DFT results

We ran r2SCAN+rVV10 on RbScZnBr3Cl3 [P1] and found that its energy of mixing from RbScZnBr6 and RbScZnCl6 in the P312 structure is -1.942 meV/atom.